DFT results

DFT-PBE run on body-centered cubic Au (remark: doubtful) finished: density of states N(E) averaged over approximately EF ± 0.2 eV = 0.291 states/eV per atom
revPBE run on RuB4 in Pnnm, at 8 GPa finished: density of states N(E) averaged over approximately EF ± 0.2 eV = 0.244 states/eV per atom
DFT-PBEsol run on PtCuAl4 in Cmmm finished: density of states N(E) averaged over approximately EF ± 0.2 eV = 0.330 states/eV per atom
DFT-PBE run on hexagonal InNbYC in No. 186 finished: density of states N(E) averaged over approximately EF ± 0.2 eV = 0.417 states/eV per atom
DFT (LDA) run on Cu2Al3 in P-3m1, -0.8% biaxial strain in the (0001) plane finished: density of states N(E) averaged over approximately EF ± 0.2 eV = 0.240 states/eV per atom, E(ε) − E(0) = 1.550 meV atom⁻¹, mean in-plane stress (negative in compression) = -2.335 GPa
DFT-r2SCAN run on cubic MgNi2Ge in No. 225 finished: density of states N(E) averaged over approximately EF ± 0.2 eV = 0.503 states/eV per atom, average Fermi velocity = 6.085 10⁵ m/s
LAK run on cubic OsZrBa2O6 in No. 225, at 1.5 GPa finished: density of states N(E) averaged over approximately EF ± 0.2 eV = 0.202 states/eV per atom, spin polarization ratio near the Fermi energy = -100 %, maximum spin magnetic moment on a single atom = 1.609 μ_B
DFT (LDA) run on L12 Ir3Nb, at 7.5 GPa finished: density of states N(E) averaged over approximately EF ± 0.2 eV = 0.375 states/eV per atom, average Fermi velocity = 6.405 10⁵ m/s